Simulation summary

formula & symmetry & functional & ΔE$_{f}$ [eV/atom] \\
\hline
YbGeAsCl & R3m & rev-vdW-DF2 & -1.25 \\